Calculated properties

crystal & symmetry & functional & ΔHf [eV atom⁻¹] \\
\hline
Sc4Ta2C3S3 & C2/c, No. 15 & r2SCAN & -1.40 \\
Pu2O2(CN2) & P-3m1, No. 164 & r2SCAN & -2.08 \\
K3VCl6 & P21/c, No. 14 & r²SCAN+U+rVV10 & -1.97 \\
BaCoGe3 & I4mm, No. 107 & r2SCAN & -0.30 \\